DFT results

When RhPt2Ga2 (P-3m1) is calculated with GGA-PBEsol, the volume is 15.2 Å³ per atom. When Ti2Pt3 (C2/m) is calculated with r²SCAN (remark: without LO-TO splitting), the highest zone-center phonon frequency is 284 cm⁻¹. When TaRu5Si4 (P4/mmm) (-0.75% biaxial strain in the (110) plane) is calculated with r²SCAN (remark: without LO-TO splitting), the highest zone-center phonon frequency is 466 cm⁻¹. We ran r²SCAN on AgSbS3 (Cmcm) and found that its formation energy is -0.07 eV per atom. We ran r2SCAN+rVV10 on ordered WSeS0.5Te0.5 (Cm) (remark: doubtful) and found that its hole mass (harmonic mean over directions) is 0.651 m_e. When Ag2Ga2GeO6 (C2/m) (at 6 GPa) is calculated with OFR2, the volume is 11.9 Å³ per atom. We ran HSE on K6O2Se (P-31m) and found that its volume is 32.3 Å³ per atom. When Ca3GeO5 (P-43m) is calculated with HSE, the elastic constant C44 is 45.68 GPa, the Poisson's ratio (Hill average) is 0.359, the longitudinal speed of sound in a polycrystal is 6.459 km/s, the transverse speed of sound in a polycrystal is 3.029 km/s and the elastic Debye temperature is 416.8 K. When TaTiB4 (Pmma) (2 + 2 superlattice) is calculated with r²SCAN, the electron-phonon coupling constant λ is 0.323 and the electrons' mean free path at 300 K is 15.72 nm. We ran r2SCAN+rVV10 on scandium sesquiselenide (Pnma) and found that its volume is 21.0 Å³ per atom. We ran r²SCAN on Hf2TaCu (P4/mmm) and found that its volume is 18.5 Å³ per atom. We ran PET-OMAD-S (machine-learned potential) on SrCd2C3N6 (C2/m) and found that its volume is 14.1 Å³ per atom.